Computed values

According to DFT (r2SCAN), SiGe5N8 (space group Pm) (+3% biaxial strain in the (001) plane) has an electron effective mass m* of 0.27 m_e.
According to rev-vdW-DF2, ScBN2 (space group P3m1) (in the AlBN2 lattice) (remark: doubtful) has a hole effective mass (harmonic mean over directions) of 1.166 m_e.
According to LAK, AgH4GaO4 (space group P2/m) has a hole effective mass (harmonic mean over directions) of 2.622 m_e.
At the DFT (PBEsol) level, Hf5Nb3C8 (space group P4/mmm) (biaxially strained by -1.5% in the (100) plane) (remark: doubtful) shows an E_strain of 10.39 meV/atom.